Calculated properties

We ran GLLB-SC on cubic cesium tin tribromide (Pm-3m) (ε_biax = +0.5% in the (110) plane) and found that its CBM effective mass is 0.17 m_e.
When gallium aluminum arsenide (Ga₅AlAs₆) (Cm) is calculated with vdW-DF-cx, the CBM effective mass is 0.04 m_e.
When Mo2SSe2Te (Cm) (+2.4% uniaxial strain along [001], other dimensions held) is calculated with r2SCAN+D3(BJ), the CBM effective mass is 0.59 m_e.
When Mg₃Cd₃S₅Se (P3m1) is calculated with LDA, the CBM effective mass is 0.17 m_e.
We ran PBEsol on ordered CsGe₀.₅Sn₀.₅BrCl₂ (I4/mmm) (remark: doubtful: the gap is so narrow that the bands may be inverted) and found that its CBM effective mass is 0.06 m_e.
When strontium hafnium tin oxide (Sr₂HfSnO₆) (P4/mbm) is calculated with r2SCAN+rVV10, the CBM effective mass is 0.38 m_e.
When TiO2-II (Pbcn) (-1.5% biaxial strain in the (010) plane) is calculated with GFN1-xTB (tight binding) (remark: doubtful), the CBM effective mass is 5.34 m_e. When unstrained TiO2 (anatase, I41/amd) is measured, the electron mass is 1 m_e (single crystal).
We ran r²SCAN on cesium lithium antimonide (CsLi₂Sb) (Fm-3m) and found that its CBM effective mass is 0.40 m_e.
When barium aluminum tin oxide (BaAl₂SnO₆) (R32) is calculated with PBEsol (remark: doubtful: the gap is so narrow that the bands may be inverted), the CBM effective mass is 0.18 m_e.
We ran PBE on barium potassium sulfide (BaK₂S₂) (P-3m1) and found that its CBM effective mass is 0.33 m_e.
When ordered Ge₀.₆₂₅Si₀.₃₇₅ (R3m) (uniaxially strained by +0.75% along [0001]) is calculated with GFN1-xTB (tight binding) (remark: doubtful: the gap is so narrow that the bands may be inverted), the CBM effective mass is 0.28 m_e.
When CSi₅N₈ (I-4) (uniaxially strained by -1% along [001]) is calculated with PBEsol, the CBM effective mass is 0.55 m_e.
When intermetallic Ti₂PtNiSn₂ (R3m) is calculated with PBE, the CBM effective mass is 1.48 m_e.
We ran GLLB-SC on MgZnSiO4 (C2/m) (-3% uniaxial strain along [010], other dimensions held) and found that its CBM effective mass is 0.43 m_e.
We ran r2SCAN+rVV10 on ordered Sn₀.₅Ge₀.₅Se₀.₅Te₀.₅ (Pm) (shear strain of +5.4% between the [100] and [010] directions) and found that its CBM effective mass is 0.26 m_e.
When magnesium zinc sulfide (Mg₆ZnS₇) (R-3m) is calculated with mBJ, the CBM effective mass is 0.49 m_e.
When barium indium oxide (Ba₃In₂O₆) (I4/mmm) (ε_biax = -2.4% in the (100) plane, all other strains zero) is calculated with PBEsol, the CBM effective mass is 0.33 m_e.
We ran PBE on Ba2PbSn3O9 (P4/mmm) (at 5 GPa) and found that its CBM effective mass is 0.21 m_e.
When ZrSi₃O₈ (P3) (at 1.5 gigapascals) is calculated with PBEsol, the CBM effective mass is 0.62 m_e.
We ran PBE on AlGa₂P₂As (P3m1) and found that its CBM effective mass is 0.10 m_e.
We ran PBE on SnSiO4 (C2/m) and found that its CBM effective mass is 0.30 m_e.
When ordered PbS₀.₅Se₀.₅ (Pmmn) is calculated with PBE (remark: doubtful), the CBM effective mass is 0.14 m_e.
When tantalum niobium oxide (TaNbO₅) (Pmn2₁) is calculated with LDA, the CBM effective mass is 0.49 m_e.
We ran PBE+D3(BJ) on ordered Ga₀.₂Al₀.₈P (Imm2) (uniaxially strained by +0.5% along [010]) (remark: doubtful) and found that its CBM effective mass is 0.34 m_e.
We ran r²SCAN on BaSrZr2O6 (Pmm2) (+0.75% biaxial strain in the (001) plane) and found that its CBM effective mass is 0.54 m_e.
We ran r²SCAN on Li₂W₂O₇ (lithium ditungstate) (P-1) (ε_biax = +2% in the (001) plane, all other strains zero) and found that its CBM effective mass is 3.62 m_e.
When Al₆InPAs₆ (Imm2) is calculated with PBE (remark: doubtful), the CBM effective mass is 0.27 m_e.
When h-boron nitride (ε_biax = -3% in the (0001) plane) is calculated with rev-vdW-DF2, the CBM effective mass is 0.53 m_e.
We ran TPSS on ZrTiCaPbO₆ (F-43m) (remark: doubtful) and found that its CBM effective mass is 0.67 m_e.
When Na2H2OSe (Pm) (at 4 GPa) is calculated with LDA, the CBM effective mass is 0.32 m_e.
We ran PBE on β-Ge3N4 (P63/m) (+1% biaxial strain in the (0001) plane) and found that its CBM effective mass is 0.22 m_e.
When a nanosheet of ordered Hf₀.₆Zr₀.₄S₂ (+1.5% uniaxial strain along the shortest lattice vector, other dimensions fixed) is calculated with PBEsol (remark: doubtful), the CBM effective mass is 0.49 m_e.